Simulation summary

formula & space group & method & calculated direct gap Eg,dir [eV] \\
\hline
tetragonal Rb₅Cl₄I & P4/mmm & GW (G₀W₀@PBEsol) & 6.202 \\